Simulation summary

Calculations on half-Heusler NbRuSb with optB86b-vdW yield a mass per unit volume of 8.98 g cm⁻³ and a formation energy ΔEcp relative to the most competing phases of -129 meV atom⁻¹.